Simulation summary

Compound	Symmetry	Theory	Result	experimental value
NaSe₃Tl	#36	r2SCAN+rVV10	net magnetic moment μ 0.0 μ_B/atom	-
F₆TaTl₂	#216	r2SCAN	mean atomic volume 32 Å³/atom	-
RuSeS	P213	r2SCAN	shear modulus μ 115 GPa; Young modulus 281 GPa	-
Ba₃CaO₉Ru₂	#164	r2SCAN linear response, Monte Carlo	Néel temperature from linear-response theory 220 K	-
BiLiS₂	#141	HSE06	formation energy per atom -0.8 eV/atom	-
zinc-blende CdTe	-	r2SCAN	density 5.65 g/cm³; energy relative to competing phases -333 meV/atom; energy of cohesion 2.24 eV/atom	density 5.85 g/cm³ (cubic), cohesive energy 2.06 eV per atom (heats of formation)
HgI₃Ti	#188	r2SCAN+rVV10	calculated band gap 0.3 eV	-
O₃Rb	#38	r2SCAN	density 2.87 g/cm³; energy relative to competing phases 51 meV/atom; energy of cohesion 2.98 eV/atom	-
Br₃Cu₂Rb	#63	r2SCAN	mean atomic volume 28 Å³/atom	-
MnMo2O7	R-3	r2SCAN+U	mean atomic volume 20 Å³/atom	-
melanothallite (Cl₂Cu₂O)	-	r2SCAN	net magnetic moment μ 0.0 μ_B/atom	-
Cl₅K₂Pt	#123	HSEsol	net magnetic moment μ 0.0 μ_B/atom	-